{"compound": "zinc aluminum telluride", "space_group": "#111", "method": "SCAN0", "cell volume per atom [Å³/atom]": 30.2}
{"compound": "VZnGa2", "space_group": "#119", "system": "+2.4% uniaxial strain along [001]", "method": "PET-MAD-S 1.6 (machine-learned potential)", "cell volume per atom [Å³/atom]": 14.4}